DFT results

PBE+U gives KNa2CoF6 (Fm-3m) (remark: doubtful: it includes the strain energy of another functional's geometry) a mixing energy relative to K3CoF6 and Na3CoF6 in the Fm-3m structure of 108.8 meV/atom.